Simulation summary

[BLYP+D3(BJ)] Hg₈SeTe₇ (P-4m2, no. 115): energy of formation = -0.09 eV per atom
[DFT-r2SCAN] BeCd₃Te₄ (R3m, no. 160): energy of formation = -0.47 eV per atom
[DFT-PBEsol] Y₆ZnGeN₈ (P-42m, no. 111): energy of formation = -1.09 eV per atom
[DFT-r2SCAN] Sn₄SiGe₃ (R3m, no. 160): energy of formation = 0.11 eV per atom
[DFT-HSE06] CaAgZn₂ (R-3m, no. 166) (remark: doubtful: it includes the strain energy of another functional's geometry): energy of formation = -0.16 eV per atom
[DFT-PBEsol] CsLi₂Bi (Pmmn, no. 59): energy of formation = -0.52 eV per atom
[PBEsol+D3(BJ)] Ga₅PSb₄ (Imm2, no. 44) (remark: doubtful: it includes the strain energy of another functional's geometry): energy of formation = -0.09 eV per atom
[DFT-r2SCAN] CsNaS₂ (Imm2, no. 44): energy of formation = -0.97 eV per atom